Simulation summary

Formula	Space group	Case	Method	Remark	Result	lab value
orthorhombic Ba2As	Pnma, no. 62	neutral vacant barium site (Va_Ba) (10-fold site), supercell size: 24 atoms	PBEsol	-	density of states within about 0.4 eV of the Fermi level 0.797 states/eV per atom	-
FeAl3	P42/mnm	(001) surface, 9.4 Å film	PBEsol	-	surface energy 2.33 J/m2	-
tetragonal HfZrCN(100)	I-4m2, no. 119	9.2 Å slab	r2SCAN	-	mean distance to the nearest neighbour 2.213 Å; distance between the film's outermost nuclei 7.053 Å; shortest distance between two atoms 2.114 Å	-
monoclinic Ca2YAu2AgIn3	Cm, no. 8	cadmium substituting for calcium (Cd_Ca), 1 out of 6	PBEsol	-	density of states within about 0.4 eV of the Fermi level 0.472 states/eV per atom	-
monoclinic GaAl3AsPSb2	Cm, no. 8	-	HSE06	-	hole mass (harmonic mean over directions) 0.199 m_e; shear modulus (Hill average) 39.53 GPa; Young's modulus (Hill average) 98.92 GPa; energy of mixing from GaAl3As2Sb2 and GaAl3P2Sb2 in the Cm structure -2.129 meV/atom; Poisson's ratio (Hill average) 0.251; Vickers hardness (empirical estimate) 5.969 GPa	-
orthorhombic Co2Pt2Cu(110)	Imm2, no. 44	4.3 Å slab	SOGGA	doubtful: it includes the strain energy of another functional's geometry	surface energy 2.06 J/m2	-
CaLa	-	(110)-oriented slab, approximately 10 Å thick, {100} in cubic notation, with barium replacing the outermost calcium	optB88-vdW	-	work function 1.14 eV	-
HfV6Ge6	P6/mmm	-	PBEsol	-	bulk modulus 171 GPa	-
orthorhombic InGaSb2(110)	Pmc2_1, no. 26	11.6 Å slab	HSE06	doubtful: it includes the strain energy of another functional's geometry	surface energy 0.38 J/m2	-
Mg2Pt6B	P4/mmm	neutral Ar interstitial, 36-atom cell, from the pure elements	PBEsol	-	defect formation energy 6.23 eV	-
trigonal NaBa3Ru2O9	P-3m1, no. 164	neutral sodium self-interstitial (Na_i), 30-site supercell, all Δμ = 0 relative to the elemental phases	rMS-RPBEl	doubtful: it includes the strain energy of another functional's geometry	defect formation energy 1.31 eV	-
τ-manganese aluminum	P4/mmm, no. 123	iron substituting for aluminum (Fe_Al), 1 out of 16	r2SCAN	-	lattice constant a 2.725 Å; lattice constant c 3.600 Å; mean distance from the doped site to its 12 nearest neighbours 2.639 Å; change in volume per atom -0.277 %	-
La2Se3	R-3c	P substituting for Se, 8.33% P	HSE06	-	calculated widest gap near the Fermi level 1.375 eV; calculated gap between filled and empty levels 1.375 eV; net spin moment of the cell 1 μB; largest spin moment on one atom 0.325 μB	undoped La2Se3 (I-43d): band gap = 2.3 eV
hexagonal Pd6InSb	P-6m2, no. 187	gallium substituting for indium (Ga_In), 1 out of 6	HSE06	-	substitution energy 0.12 eV	-
orthorhombic Sr2Sc4S5O3	Amm2, no. 38	-	r2SCAN	-	hole mass (harmonic mean over directions) 0.851 m_e	-
trigonal Sr2Ag2PBi	P3m1, no. 156	-	r2SCAN	doubtful: it includes the strain energy of another functional's geometry	energy of formation -0.73 eV/atom	-
A15 Mo3Pt	Pm-3n	Ni substituting for Pt, 1 in 8	HSE06	-	substitution energy 0.74 eV	-
hexagonal Y2Co3Ge(10-10)	P6_3/mmc, no. 194	4.5 Å slab	HSE06	doubtful: it includes the strain energy of another functional's geometry	surface energy 0.30 J/m2	-
monoclinic MgAl2GeO6	C2/c, no. 15	-	r2SCAN	-	mean electron mass 0.44 m_e	-
hexagonal LaPtPdIn(10-10)	P6_3mc, no. 186	12.0 Å slab	PET-OMAD-S (machine-learned potential)	-	surface energy 1.31 J/m2	-
monoclinic BaIn2O4	P2_1/m, no. 11	-	HSE06	-	energy of formation -2.01 eV/atom	-
rhombohedral Ba2PtGa(11-20)	R3m, no. 160	4.5 Å slab	HSE06	-	density of states within about 0.2 eV of the Fermi level 0.562 states/eV per atom	-
tetragonal HfFe4Ge2	P4_2/mnm, no. 136	neutral vacant iron site (Va_Fe), supercell size: 28 atoms	PBEsol	doubtful	density of states within about 0.4 eV of the Fermi level 0.863 states/eV per atom; spin polarisation near the Fermi level -1.30 %; net spin moment of the cell 11.78 μB; largest spin moment on one atom 2.013 μB	-
trigonal selenium	P3_121, no. 152	substitutional molybdenum (Mo_Se), 1.85% Mo doping	DSH	-	calculated widest gap near the Fermi level 0.893 eV; calculated gap between filled and empty levels 0.893 eV; net spin moment of the cell 2 μB; largest spin moment on one atom 1.858 μB	undoped Se (P3121): band gap = 1.8 eV (0 K)